Simulation summary

- VPt$_{3}$ on AlP(001): r²SCAN specific interface energy γ$_{i}$ 0.13 J/m^2
- Pd$_{3}$Sn on AlGaN$_{2}$(000-1): r²SCAN specific interface energy γ$_{i}$ 1.90 J/m^2